α-selenium(IV) oxide, (001) in-plane biaxial strain of -3% / HISS / calculated smallest direct gap 6.021 eV
CdHgZn4Se6 (P3m1, No. 156) / HSE06 / calculated smallest direct gap 1.163 eV
Pb2GeSSe2 (I4mm) / B3LYP / calculated smallest direct gap 1.831 eV
LiTlS (P3m1, No. 156) / mBJ / calculated smallest direct gap 2.837 eV
MgBePH (P3m1, No. 156) / r2SCAN+D3(BJ) (remark: doubtful: the gap is so narrow that the bands may be crossed or inverted) / calculated smallest direct gap 3.304 eV
ordered AgGaS0.5Te1.5 (C2, No. 5), under an applied pressure of 1.5 GPa / rSCAN / calculated smallest direct gap 0.955 eV
In5GaAl2O12 (P1), +2% biaxial strain in the (100) plane / HSE06 / calculated smallest direct gap 3.473 eV
RbKBr2 (Fm-3m) / HSE06 / calculated smallest direct gap 5.333 eV
rock-salt ZnO (Fm-3m), -1% uniaxial strain along [111] / PBEsol / calculated smallest direct gap 2.177 eV [experiment: unstrained ZnO (wurtzite, P63mc): band gap = 3.37 eV (bulk)]
CsNa2Bi (Pmmn, No. 59), uniaxially strained by -1.5% along [010] / HSE06 / calculated smallest direct gap 0.429 eV
ordered In0.5Ga1.5Se2Te (Cm, No. 8) / evGW@r2SCAN / calculated smallest direct gap 2.006 eV
CuBOSe (Cc, No. 9) / HISS+SOC / calculated smallest direct gap 3.124 eV
Zn3SeTe2 (P63mc, No. 186) / r2SCAN+D4 / calculated smallest direct gap 1.106 eV
RbInS2 (I4/mcm, No. 140) / CAM-B3LYP / calculated smallest direct gap 5.965 eV
ordered In0.6Ga0.2Al0.2N (R3m, No. 160), (10-10) in-plane biaxial strain of +1.5% / HSE06 / calculated smallest direct gap 1.127 eV / energy relative to the unstrained cell 5.696 meV/atom / mean in-plane stress, positive in tension 4.431 GPa
SbNbO4 (I41/a, No. 88) / r2SCAN+rVV10 / calculated smallest direct gap 2.320 eV [experiment: SbNbO4 (Pna21): band gap = 3.1 eV (powder)]